Simulation summary

amorphous Si3N4 with 4.3 NH2 and 4.3 NH per nm², inhibitor layer of pyrrole (bound by pyrrole → C4H4N* + H*, opening a bond of the surface), 1.16 nm² cell
functional: ωB97M-V//r2SCAN+rVV10
remark: r2SCAN+rVV10 missed its lab check on layers' densities and losses; one more molecule would fit; one patch of a glass that a learned potential made; sensitive to the site; the slab has a lower form; this layer may not form
reaction energy per added molecule (from 0.9 to 1.7 per nm²): -1.18 eV
reaction energy per added molecule (from 1.7 to 2.6 per nm²): -0.02 eV